First-principles data

| crystal | functional | remark | E_v(film) - E_v(substrate) [eV] | E_c(film) - E_c(substrate) [eV] |
|---|---|---|---|---|
| ZnGeAs2(101) [I-42d]/CuInSe2(101) [I-42d] interface, fit 2 | r2SCAN+rVV10 with HSE06 band edges | this method missed its lab check | 0.50 | 0.78 |